Calculated properties

formula	symmetry	system	method	remark	result
B1 magnesium oxide	-	N–Na defect pair (N(O)–Na(Mg)), charge -1, spin 1/2, about C4v symmetry, nucleus: O with 6 Mg at 2.08 to 2.13 Å, 3.01 Å from the atom with the most spin, mean of 4 alike	DD-PBE0 on HSE06 geometries	-	isotropic ¹⁷O hyperfine coupling a 1.77 MHz; axial ¹⁷O hyperfine coupling b (A∥ = a + 2b) -0.15 MHz; quadrupole coupling eQVzz/h of ¹⁷O 0.34 MHz; net spin on the atom (in its Voronoi cell) -0.001 electrons
rutile germanium dioxide	P42/mnm, no. 136	N–N defect pair (N(O)–N(O)), charge 0, spin 1, about C2h symmetry, nucleus: O with 3 Ge at 1.88 to 1.91 Å, 2.68 Å from the atom with the most spin, mean of 4 alike	DD-PBE0 on HSE06 geometries	-	isotropic ¹⁷O hyperfine coupling a -4.24 MHz; axial ¹⁷O hyperfine coupling b (A∥ = a + 2b) -2.38 MHz; quadrupole coupling eQVzz/h of ¹⁷O 7.59 MHz; net spin on the atom (in its Voronoi cell) 0.030 electrons
α-quartz silica	P3221, no. 154	S–vacancy defect pair (S(O)–V(Si)), charge -1, spin 1/2, about C1 symmetry, nucleus: O with 1 Si at 1.58 Å, 2.22 Å from the atom with the most spin	PBEsol on HSE06 geometries	this charge is never the stable one	isotropic ¹⁷O hyperfine coupling a -115 MHz; axial ¹⁷O hyperfine coupling b (A∥ = a + 2b) -41.4 MHz; quadrupole coupling eQVzz/h of ¹⁷O -4.74 MHz; net spin on the atom (in its Voronoi cell) 0.271 electrons
baddeleyite-type hafnium oxide	-	Sc–Zr defect pair (Sc(Hf)–Zr(Hf)), charge +1, spin 1, about C1 symmetry, nucleus: O with 3 Hf at 2.04 to 2.20 Å, 4.03 Å from the atom with the most spin	r2SCAN on HSE06 geometries	in a test radical the isotropic part was over 25% off the all-electron value	isotropic ¹⁷O hyperfine coupling a -11.8 MHz; axial ¹⁷O hyperfine coupling b (A∥ = a + 2b) -9.94 MHz
zircon-type hafnium silicate	-	Fe-for-Hf substitution, charge 0, spin 3, about C1 symmetry, nucleus: O with 1 Si at 1.64 Å, 1 Fe at 2.11 Å and 1 Hf at 2.24 Å, 2.11 Å from the atom with the most spin	r2SCAN on HSE06 geometries	the ground state is unsure; in a test radical the isotropic part was over 25% off the all-electron value	isotropic ¹⁷O hyperfine coupling a -12.6 MHz; axial ¹⁷O hyperfine coupling b (A∥ = a + 2b) -1.42 MHz
ordered Hf0.5Zr0.5O2	Pc, no. 7	F–Ga defect pair (F(O)–Ga(Hf)), polar orthorhombic phase, Hf and Zr in alternate (001) planes, charge +1, spin 1/2, on the O site with 2 Hf and 1 Zr at a mean 2.11 Å, about C1 symmetry, nucleus: O with 1 Hf at 2.05 Å and 2 Zr at 2.05 to 2.17 Å, 2.76 Å from the atom with the most spin	DD-PBE0 on HSE06 geometries	a lower, rearranged state exists	isotropic ¹⁷O hyperfine coupling a -7.31 MHz; axial ¹⁷O hyperfine coupling b (A∥ = a + 2b) -6.09 MHz; quadrupole coupling eQVzz/h of ¹⁷O -1.45 MHz; net spin on the atom (in its Voronoi cell) 0.033 electrons
m-zirconia	-	F–Nb defect pair (F(O)–Nb(Zr)), charge +1, spin 1/2, on the O site with 3 Zr at a mean 2.09 Å, about C1 symmetry, nucleus: O with 1 Nb at 2.14 Å and 3 Zr at 2.16 to 2.28 Å, 2.14 Å from the atom with the most spin	PBEsol on HSE06 geometries	-	isotropic ¹⁷O hyperfine coupling a 0.66 MHz; axial ¹⁷O hyperfine coupling b (A∥ = a + 2b) -4.60 MHz; quadrupole coupling eQVzz/h of ¹⁷O -1.03 MHz; net spin on the atom (in its Voronoi cell) 0.037 electrons
zincite (zinc oxide)	-	Ag–Ga defect pair (Ag(Zn)–Ga(Zn)), charge +1, spin 1/2, about C1 symmetry, nucleus: O with 3 Zn at 1.93 to 1.99 Å and 1 Ag at 2.08 Å, 2.08 Å from the atom with the most spin	DD-PBE0 on HSE06 geometries	-	isotropic ¹⁷O hyperfine coupling a -20.3 MHz; axial ¹⁷O hyperfine coupling b (A∥ = a + 2b) -23.8 MHz; quadrupole coupling eQVzz/h of ¹⁷O -1.87 MHz; net spin on the atom (in its Voronoi cell) 0.141 electrons
θ-Al2O3	C2/m	Mg on Al's site next to interstitial H, charge -1, spin 1/2, on the Al site with 6 O at a mean 1.93 Å, about C1 symmetry, nucleus: O with 3 Al at 1.76 to 1.82 Å, 2.52 Å from the atom with the most spin	r2SCAN on HSE06 geometries	this charge is never the stable one; in a test radical the isotropic part was over 25% off the all-electron value	isotropic ¹⁷O hyperfine coupling a -42.0 MHz; axial ¹⁷O hyperfine coupling b (A∥ = a + 2b) -7.11 MHz
cubic Y2O3	Ia-3	Cu on Y's site, charge +2, spin 1, on the Y site with 6 O at a mean 2.28 Å, about C1 symmetry, nucleus: O with 3 Y at 2.30 to 2.36 Å, with the most spin, mean of 2 alike	PBEsol on HSE06 geometries	a lower, rearranged state exists	isotropic ¹⁷O hyperfine coupling a -11.3 MHz; axial ¹⁷O hyperfine coupling b (A∥ = a + 2b) -42.0 MHz; quadrupole coupling eQVzz/h of ¹⁷O -10.1 MHz; net spin on the atom (in its Voronoi cell) 0.621 electrons
β-gallium oxide	-	F–Mg defect pair (F(O)–Mg(Ga)), charge +1, spin 1/2, on the O site with 3 Ga at a mean 1.91 Å and the Ga site with 6 O at a mean 2.00 Å, about C1 symmetry, nucleus: O with 3 Ga at 1.85 to 1.93 Å, 2.77 Å from the atom with the most spin	DFT-HSE06	-	isotropic ¹⁷O hyperfine coupling a -4.35 MHz; axial ¹⁷O hyperfine coupling b (A∥ = a + 2b) -5.52 MHz; quadrupole coupling eQVzz/h of ¹⁷O 6.68 MHz; field-gradient asymmetry η 0.13; net spin on the atom (in its Voronoi cell) 0.029 electrons; net s spin on the atom (in its PAW sphere) 0.001 electrons
IGZO (InGaZnO4)	P2/m, no. 10	oxygen divacancy (V(O)–V(O)), Ga and Zn ordered in rows, charge +1, spin 1/2, on the O site with 3 In and 1 Zn at a mean 2.12 Å and the O site with 3 In and 1 Zn at a mean 2.12 Å, about C2h symmetry, nucleus: O with 2 Ga at 1.90 to 1.91 Å and 1 Zn at 1.95 Å, 3.21 Å from the atom with the most spin, mean of 2 alike	DD-PBE0 on HSE06 geometries	this charge is never the stable one	isotropic ¹⁷O hyperfine coupling a -23.6 MHz; axial ¹⁷O hyperfine coupling b (A∥ = a + 2b) -3.01 MHz; quadrupole coupling eQVzz/h of ¹⁷O 5.61 MHz; net spin on the atom (in its Voronoi cell) 0.024 electrons
anatase (titanium dioxide)	-	Mn-for-Ti substitution, charge +1, spin 2, about Cs symmetry, nucleus: O with 1 Mn at 1.94 Å and 2 Ti at 2.10 to 2.32 Å, 1.94 Å from the atom with the most spin	DD-PBE0 on HSE06 geometries	a lower, rearranged state exists; a state with opposed spins is lower; the ground state is unsure	isotropic ¹⁷O hyperfine coupling a -11.8 MHz; axial ¹⁷O hyperfine coupling b (A∥ = a + 2b) -30.5 MHz; quadrupole coupling eQVzz/h of ¹⁷O -12.2 MHz; net spin on the atom (in its Voronoi cell) 0.831 electrons